{"formula": "PdBaN", "sg": "P4_2/mmc", "xc": "DFT-r2SCAN", "density of states at the Fermi level [per eV per atom]": 0.42}
{"formula": "YLaCa2", "sg": "P4mm", "xc": "DFT-r2SCAN", "density of states at the Fermi level [per eV per atom]": 0.64}
{"formula": "Y6SbO12", "sg": "R-3", "xc": "DFT-r2SCAN", "density of states at the Fermi level [per eV per atom]": 0.43}
{"formula": "Hf4GeP", "sg": "P4/mcc", "xc": "DFT-r2SCAN", "density of states at the Fermi level [per eV per atom]": 0.32}
{"formula": "Rh2AuGa2", "sg": "P4/mbm", "xc": "DFT-r2SCAN", "density of states at the Fermi level [per eV per atom]": 0.42}
{"formula": "antiperovskite ZnNi3N", "xc": "DFT-r2SCAN", "density of states at the Fermi level [per eV per atom]": 0.48}
{"formula": "Pd4NiCa2Ge3", "sg": "P-4m2", "xc": "DFT-r2SCAN", "density of states at the Fermi level [per eV per atom]": 0.62}
{"formula": "Rh3Cu2Sb", "sg": "P-3m1", "xc": "DFT-r2SCAN", "density of states at the Fermi level [per eV per atom]": 0.66}